{"compound": "IrAl₃", "space_group": "P6₃/mmc", "system": "Na3As-type structure, in tension along [0001], other stresses relaxed", "method": "RPBE", "remark": "the same calculation in r2SCAN missed its lab check", "theoretical tensile strength, taken at the first true-stress peak [GPa]": 22.2}
{"compound": "SiH₃SiH₂ on the (111) surface of iridium precovered with 7.8 chlorine atoms per nm²", "system": "1.03 nm² cell", "method": "rev-vdW-DF2", "remark": "this method missed its lab check on clean surfaces; a bond is so stretched that an adsorbate may be little more than its pieces; the search may have missed a lower arrangement of the layer", "formation energy relative to SiH₄(g) and H₂(g) [eV]": -2.26}
{"compound": "O-site F in amorphous In-Ga mixed oxide ([In]:[Ga] = 3:1)", "system": "at an O site originally bonded to In at 2.15 Å, In at 2.16 Å, In at 2.17 Å, In at 2.21 Å", "method": "HISS", "remark": "a learned potential made the glass; not checked against measurements; one site in one model", "Fermi level, counted upwards from the conduction band minimum, at which the ion takes two electrons and parts into a neutral O vacancy and a distant ion (charge +1) [eV]": 0.66}
{"compound": "Cl on O's site in amorphous InGaZnO4 of low density (4.75 g/cm³)", "system": "at an O site originally bonded to Zn at 1.95 Å, Zn at 2.00 Å, Zn at 2.05 Å, In at 2.06 Å", "method": "HSE06 (relaxed in HSE06)", "remark": "a learned potential made the glass; not checked against measurements; one site in one model; includes a lasting rearrangement of the glass", "Fermi level, counted upwards from the conduction band minimum, at which the ion takes two electrons and parts into a neutral O vacancy and a distant ion (charge +1) [eV]": 0.05}
{"compound": "fluorinated (-111) surface of monoclinic HfO₂ with 18.3 F atoms per nm²", "system": "C atom (bonded to H, 2 C and Mg; C-C 1.42 Å, C-Mg 2.31 Å; one of 5 alike) of intact adsorbed MgCp2, coverage 0.76 per nm²", "method": "PBEsol ΔSCF on r2SCAN+rVV10 geometries", "remark": "its lab check passed, but had no case like this; the surface is metastable, as it has a lower form; partly dissociated, with a bond stretched by over 18%; a bond of the surface opens", "C 1s BE (vs. E_vac of the adsorbate-free surface, one-point calibration to experiment) [eV]": 290.65}
{"compound": "a-LaAlO₃", "system": "reaction La-O + H2 → La-H + H-O of one molecule with one La-O bond, at one 2.79 Å bond picked for a low transition state, with the attacked La bonded to 6 O, and the leaving O to 4 La at angles of 87°, 127° and 130° to the bond", "method": "PBE0-D3(BJ) on r2SCAN+rVV10 geometries", "remark": "a learned potential made the glass; the attacked bond doesn't fully break", "calculated zone-center band gap of the transition-state supercell [eV]": 6.16, "calculated HOMO–LUMO gap of the product cell at Γ [eV]": 6.16}
{"compound": "amorphous Al₂O₃ with a surface fluorine density of 7.2 nm⁻²", "system": "C atom (bonded to H, O and 2 C) of intact adsorbed AlMe2(OiPr), coverage 0.90 per nm²", "method": "r2SCAN on r2SCAN+rVV10 geometries", "remark": "one small patch, and a learned potential made the glass; the surface is metastable, as it has a lower form; a bond of the surface opens", "Bader charge on C in the ground state [e]": 0.44, "C Bader charge (core-hole state, incl. hole charge) [e]": -0.60, "ΔN_Bader of the adsorbate (core-hole state minus ground state, overestimates charge transfer)": 0.08}
{"compound": "cyclo[C(C(CH)(CH₃))CHCHC(CH₃)(O)CHCH]* + O* → cyclo[C(C(CH)(CH₃))CCHC(CH₃)(O)CHCH]* + OH* on Ru(10-11)", "method": "harmonic transition-state theory on RPBE//rev-vdW-DF2", "log10 of the forward reaction rate per site in s⁻¹ at unit coverages and 200 °C": -4.5, "log10 of the forward reaction rate per site in s⁻¹ at unit coverages and 300 °C": -1.4, "log10 of the forward reaction rate per site in s⁻¹ at unit coverages and 400 °C": 0.8}
{"compound": "clean Rh(111) surface", "system": "Si atom (bonded to 4 Br) of intact adsorbed SiBr4, coverage 1.01 per nm²", "method": "PBEsol ΔSCF on r2SCAN+rVV10 geometries", "remark": "its lab check passed, but had no case like this; at best metastable, as a reacted form is lower", "binding energy of the Si 2p3/2 photoemission line (zero at the Fermi level, calibrated using one measured line) [eV]": 102.03}
{"compound": "hydroxylated, reconstructed SrO-terminated (001) surface of tetragonal SrTiO₃, with OH bridging two Sr and lattice OH, after replacing 6.6 OH per nm² by Cl", "system": "1.21 nm² cell", "method": "HSE06//r2SCAN+rVV10", "remark": "a rebuilt layer, which a real surface needn't reach", "highest occupied energy level in the top half of the slab with respect to vacuum [eV]": -7.76, "E_CBM − E_vac for the slab's top half [eV]": -4.24}
{"compound": "an O vacancy in amorphous In-Sn oxide (In:Sn = 5:1)", "system": "mean over sites", "method": "r2SCAN + transition-state theory", "remark": "a learned potential made the glass; not checked against measurements", "log10 vacancy hopping rate [s⁻¹], lowest-E_a jump, charge +2, 100 °C": 3.7, "log10 vacancy hopping rate [s⁻¹], lowest-E_a jump, charge +2, 250 °C": 6.3, "log10 vacancy hopping rate [s⁻¹], lowest-E_a jump, charge +2, 400 °C": 7.7}
{"compound": "otherwise bare Si(001)(2×1) capped by a single Ge layer", "system": "band of the Si-H stretch of SiH bonded to two Ge and Si (one mode per cell) at the reacting site after the step SiH2* → SiH* + H* (bridging neighbouring atoms of two dimers in one row (Ge and Ge)), 2.4 nm² cell", "method": "rev-vdW-DF2", "remark": "the product may have lower forms", "bond length averaged over the stretching bonds [Å]": 1.524}
{"compound": "In-Zn-O in the amorphous phase (In:Zn at. ratio 2:1)", "system": "hydroxyl's O at interstitial H (charge -1; with two electrons trapped on metals)", "method": "LAK ΔSCF on r2SCAN geometries", "remark": "a learned potential made the glass; most sites may ionize in a larger cell; some sites aren't minima in HSE06; most sites include a lasting rearrangement of the glass; most sites are probably less stable than at charge +1", "site-to-site variation (1σ) in the O 1s core-level shift across 33 sites [eV]": 0.36}
{"compound": "NbC", "space_group": "Fm-3m", "system": "Li substituting for Nb", "method": "r2SCAN", "Li Bader charge [e]": 0.88, "μ(Li) [Bohr magnetons]": 0, "V_rel [Å^3]": -2.3, "nearest Li–C separation [Å]": 2.27}
{"compound": "diffusion of the interstitial N in bulk Al3Sc", "method": "RPBE+D4", "remark": "the same calculation in r2SCAN missed its lab check", "diffusion barrier [eV]": 1.06}
{"compound": "Os", "space_group": "P6₃/mmc", "system": "substitutional Bi impurity", "method": "RPBE on r2SCAN geometries", "remark": "not checked against measurements", "dissolution energy of Bi, referenced to bulk Bi [eV]": 4.29}
{"compound": "α-cristobalite SiO₂(101) slab bearing 4.9 single silanols (≡Si-OH) per square nanometer of surface", "system": "band of the O-H stretch of hydrogen-bonded OH bonded to Si (one mode per cell) at the reacting site after the step O-H* + Hf(MeCp)2Me(OMe) → O-Hf(MeCp)2Me* + MeOH, 1.6 nm² cell", "method": "rev-vdW-DF2", "remark": "such values missed their lab check in r2SCAN+rVV10; the product may have lower forms", "harmonic vibrational wavenumber ν̃ [cm-1]": 3469}
{"compound": "β-Si₃N₄", "system": "B substituting for Si next to O substituting for N, on the N site with 3 Si neighbours at a mean 1.74 Å, net spin 1 μB at charge -1 and 0 μB at charge -2, in a metastable form at charge -1", "method": "HSE06 + one-dimensional multiphonon theory", "remark": "one charge is never the lowest (negative U); the pair isn't bound at some charges; such values missed their lab check badly, and real capture can be far faster", "direct multiphonon-emission cross section for conduction-band electron capture at room temperature, q = -1 [cm²]": 3.6e-17, "direct multiphonon-emission cross section for conduction-band electron capture at 150 K, q = -1 [cm²]": 6e-18, "direct multiphonon-emission cross section for conduction-band electron capture at 450 K, q = -1 [cm²]": 7.6e-17, "direct multiphonon rate coefficient for electron capture at room temperature into the defect with initial charge q = -1 [cm³/s]": 5e-10, "apparent activation energy for thermally activated electron capture, from σ_n(T) near 300 K, capture at charge -1 [eV]": 0.05}
{"compound": "F⁻-induced Si–O bond scission in Si(CH₃)F₂–OSiH₃ (low-k SiCOH cluster model) in aqueous solution", "system": "3 further explicit waters, etchant at 1 mol/L, associative path", "method": "LC-ωPBE-D3(BJ)/SMD//B3LYP-D4", "remark": "this method missed its lab check; rough, as its top isn't a saddle", "ΔG‡ at 25 °C (maximum rise in G from the reactants or any prior minimum) [kJ/mol]": 85.3, "log10(k_Eyring/s⁻¹) per bond at 25 °C with 1 mol/L etchant": -2.1}
{"compound": "Ni2Al3", "space_group": "P-3m1", "system": "neutral Ni vacancy", "method": "optB86b-vdW on r2SCAN geometries", "remark": "not checked against measurements", "formation energy relative to bulk Ni [eV]": 1.96}
{"compound": "AlH(CH₃)₂* + NiCl₂* -> AlH(CH₃)₂Cl* + NiCl* on Al-terminated NiAl (100)", "method": "harmonic transition-state theory on RPBE//rev-vdW-DF2", "log10 of the forward reaction rate per site in s⁻¹ at unit coverages and 200 °C": 7.6, "log10 of the forward reaction rate per site in s⁻¹ at unit coverages and 300 °C": 8.5, "log10 of the forward reaction rate per site in s⁻¹ at unit coverages and 400 °C": 9.0}
{"compound": "amorphous InGaZnO_x (In/Ga/Zn molar ratio 10/1/1)", "system": "In atom (neighbours O at 2.14, 2.25, 2.25, 2.41 and 2.57 Å; H at 1.75 Å; nearest metal Zn at 3.06 Å; 1.75 Å from the defect) at an O vacancy holding one H (charge -1; as H on metal; the missing O was bonded to 4 In; nearest metals In at 2.0 Å, In at 2.5 Å, In at 2.5 Å, Ga at 2.7 Å and In at 3.2 Å)", "method": "HSE06 ΔSCF on r2SCAN geometries", "remark": "not checked against measurements; a learned potential made the glass; it may ionize in a larger cell; metals trap two of the electrons, and in HSE06 such forms are almost never as stable as charge +1; includes a lasting rearrangement of the glass; without the cell's charged background, about 0.2 eV higher per unit of positive charge", "In 3d core-level binding energy shift relative to the In average in the defect-free film [eV]": 0.10}
{"compound": "Ga-Zn-O in the amorphous phase (Ga:Zn at. ratio 1:2)", "system": "O atom (bonded to 3 Zn; 3.26 Å from the defect) at interstitial H (charge +1; as a hydroxyl; nearest metals Zn at 2.3 Å, Zn at 2.4 Å, Ga at 2.6 Å, Zn at 2.7 Å and Zn at 3.1 Å)", "method": "r2SCAN", "remark": "such values missed their lab check; a learned potential made the glass; includes a lasting rearrangement of the glass", "oxygen-17 quadrupolar coupling C_Q [MHz]": 4.90, "η_Q": 0.74}
{"compound": "oxygen interstitial near the interface between orthorhombic HfO₂(100) and amorphous SiO₂", "system": "0.5 Å into the amorphous SiO2 from interface 1, bonded to 1 Hf + 1 O at charge +1, bonded to 1 Hf + 1 Si at charge -2", "method": "TASK", "remark": "one site in one model; the same calculation in HSE06 missed its lab check", "trap energy above the o-HfO₂ valence band maximum, +1/-2 transition [eV]": 1.24}